{"formula": "NaIrSi₃", "sg": "No. 107", "xc": "r2SCAN meta-GGA", "magnetic moment [μB/atom]": 0.00}
{"formula": "PdCl₂ (palladous chloride)", "sg": "No. 2", "xc": "r2SCAN+rVV10", "magnetic moment [μB/atom]": 0.00}
{"formula": "PdHf₂Te₂", "sg": "No. 139", "xc": "r2SCAN+rVV10", "remark": "the magnetic order is undecided", "magnetic moment [μB/atom]": 0.00}
{"formula": "Ni6SeO8", "sg": "Fm-3m", "xc": "r2SCAN+U", "magnetic moment [μB/atom]": 0.00}